First-principles data

With DFT-r2SCAN, we obtain for FeHfTe (F4̄3m, No. 216) an energy of formation of -0.34 eV/atom. Calculations on Nd₂Ti₃O₉ (P3̄c1, No. 165) with DFT-r2SCAN yield an energy of formation of -3.49 eV/atom. With DFT-r2SCAN, we obtain for RbGeF₃ (Amm2, No. 38) an energy of formation of -2.56 eV/atom. With DFT-r2SCAN, we obtain for Li₄SrP₂ (R3̄m, No. 166) an energy of formation of -0.96 eV/atom. With DFT-PBEsol, we obtain for Na₂Ag₂Br₃Cl (P4/mmm, No. 123) an energy of formation of -0.95 eV/atom. With DFT-r2SCAN, we obtain for K₂MgPd₂ (P1̄, No. 2) an energy of formation of -0.28 eV/atom. With DFT-PBEsol, we obtain for calcium hafnium sulfide (Cmcm, No. 63) an energy of formation of -1.82 eV/atom. Calculations on LaInSb₂ (I4₁/amd, No. 141) with DFT-r2SCAN yield an energy of formation of -0.82 eV/atom. Calculations on Ba2HgBr6 (Fm-3m) with DFT-r2SCAN yield an energy of formation of -1.72 eV/atom. Calculations on CrSeI (Pmmn, No. 59) with r2SCAN+rVV10 yield an energy of formation of -0.74 eV/atom. Calculations on LaAg₂Al₃ (P6/mmm, No. 191) with DFT-PBE yield an energy of formation of -0.39 eV/atom. Calculations on Mg₂Pd₃CuBi₃ (P3m1, No. 156) with r2SCAN+rVV10 yield an energy of formation of -0.31 eV/atom. Calculations on HI (P-421c) with r2SCAN+rVV10 yield an energy of formation of 0.02 eV/atom. Calculations on LiMgI₃ (R3, No. 146) with r2SCAN+rVV10 yield an energy of formation of -1.27 eV/atom. Calculations on CaGaN (P4/nmm) with DFT-r2SCAN yield an energy of formation of -0.86 eV/atom. Calculations on YBi2O3Cl3 (C2/m) with r2SCAN+D4 yield an energy of formation of -2.16 eV/atom. Calculations on cobalt ditelluride (Pnnm, No. 58) with DFT (LDA) yield an energy of formation of -0.26 eV/atom. In experiments on it, the formation enthalpy is -19.5 kcal/mol, or -0.282 eV/atom (measured at 603-723 K, corrected to 298 K with estimated heat capacity change, emf cell). Calculations on LaBiO₃ (P3m1, No. 156) with DFT-r2SCAN yield an energy of formation of -2.47 eV/atom. With r2SCAN+rVV10, we obtain for Li2Zn5 (P6/mmm) an energy of formation of -0.07 eV/atom. Calculations on Li₂ZnSi (F4̄3m, No. 216) with LAK yield an energy of formation of -0.23 eV/atom. Calculations on LiNbMoO₆ (Pc, No. 7) with DFT-r2SCAN yield an energy of formation of -2.45 eV/atom. Calculations on Ni₃Pt₂Si₂S₉ (C2/m, No. 12) with DFT-r2SCAN yield an energy of formation of -0.54 eV/atom. With DFT-r2SCAN, we obtain for Mg₂Ga (Pnma, No. 62) an energy of formation of -0.14 eV/atom. As measured, Mg2Ga (P-62c) has a formation enthalpy of -35.1 kJ/mol (referred to solid Mg and solid Ga). With DFT-PBEsol, we obtain for Ti₃AuN (Pm3̄m, No. 221) an energy of formation of -1.13 eV/atom.